CH₃C(O)CHCCHC* + O* → CH₂C(O)CHCCHC* + OH* step on the (0001) surface of Ru by harmonic transition-state theory on r2SCAN+rVV10//rev-vdW-DF2 (remark: the same calculation in rev-vdW-DF2 missed its lab check on barriers; the barrier may be too low, as DFT didn't follow the whole path) -> log10 of the forward rate constant in s⁻¹ (200 °C, per site at unit coverages) -4.0, log10 of the forward rate constant in s⁻¹ (300 °C, per site at unit coverages) -1.1, log10 of the forward rate constant in s⁻¹ (400 °C, per site at unit coverages) 0.9, log10 of the backward rate constant in s⁻¹ (300 °C, per site at unit coverages) 2.4
elementary step MoO<sub>2</sub>Cl<sub>2</sub>* → MoOCl<sub>2</sub>* + O* on NH-covered Mo(110) with 7.1 preadsorbed NH per nm², in-plane cell area 1.12 nm² by harmonic transition-state theory on rev-vdW-DF2 (remark: this method missed its lab check on clean surfaces' barriers; the layer rearranges into a higher form than its reference, and a lower one may exist; an adsorbed state may be short-lived; it may split as it lands; the layer has a lower arrangement that the search missed; the search may have missed a lower arrangement of the layer; may be too fast, as any rise to the separated fragments isn't counted) -> log10 of the forward rate constant in s⁻¹ (200 °C) 7.6, log10 of the forward rate constant in s⁻¹ (300 °C) 8.5, log10 of the forward rate constant in s⁻¹ (400 °C) 9.1
PH<sub>2</sub>* → PH* + H* on Rh(211) by harmonic transition-state theory on r2SCAN+rVV10//rev-vdW-DF2 (remark: the same calculation in rev-vdW-DF2 missed its lab check on barriers; no saddle, as the path falls straight to the products; the slab's lower magnetic state isn't used) -> log10 of the forward rate constant in s⁻¹ (200 °C) 13.0, log10 of the forward rate constant in s⁻¹ (300 °C) 13.1, log10 of the forward rate constant in s⁻¹ (400 °C) 13.1, log10 of the backward rate constant in s⁻¹ (300 °C, per site at unit coverages) -1.3
reaction Ir(C2H4)2(Cp)* → Ir(C2H4)(Cp)* + C2H4* on Ir(211) by harmonic transition-state theory on optB88-vdW//rev-vdW-DF2 (remark: the same calculation in rev-vdW-DF2 missed its lab check on barriers; it probably has a faster way to split) -> log10 of the forward rate constant in s⁻¹ (200 °C) 9.6, log10 of the forward rate constant in s⁻¹ (300 °C) 10.4, log10 of the forward rate constant in s⁻¹ (400 °C) 11.0, log10 of the backward rate constant in s⁻¹ (300 °C, per site at unit coverages) -6.1, log10 of the reaction probability per collision from the gas (300 °C) 0.0